| Formula | Space group | Functional | Result |
|---|---|---|---|
| tetragonal Li3PdTl2 | P4/mmm | DFT-PBEsol | minimum eigenvalue of the electron-phonon resistivity tensor ρ_e-ph at room temperature 10.61 μΩ cm; ratio of the largest to the smallest principal resistivity 1.43; phonon-limited electrical resistivity at 77 K from the Ziman formula 2.47 μΩ cm; phonon-limited (1/ρ)(dρ/dT) at room temperature 0.35 % per K; Drude scattering time τ at room temperature 8.3 fs; plasma frequency (PBEsol) 7.09 eV |
| tetragonal LiLaBi2 | P4/nmm | DFT-PBEsol | minimum eigenvalue of the electron-phonon resistivity tensor ρ_e-ph at room temperature 20.82 μΩ cm; ratio of the largest to the smallest principal resistivity 4.90; phonon-limited electrical resistivity at 77 K from the Ziman formula 6.17 μΩ cm; phonon-limited (1/ρ)(dρ/dT) at room temperature 0.34 % per K; Drude scattering time τ at room temperature 8.9 fs; plasma frequency (PBEsol) 4.39 eV |
| orthorhombic Sr4InGe3 | Pmm2 | DFT (r2SCAN) | minimum eigenvalue of the electron-phonon resistivity tensor ρ_e-ph at room temperature 26.74 μΩ cm |
| rhombohedral Ni3CdBiS2 | R-3m | DFT-PBEsol | minimum eigenvalue of the electron-phonon resistivity tensor ρ_e-ph at room temperature 17.67 μΩ cm; ratio of the largest to the smallest principal resistivity 8.50; phonon-limited electrical resistivity at 77 K from the Ziman formula 4.32 μΩ cm; phonon-limited (1/ρ)(dρ/dT) at room temperature 0.36 % per K; Drude scattering time τ at room temperature 16.1 fs; plasma frequency (PBEsol) 3.48 eV |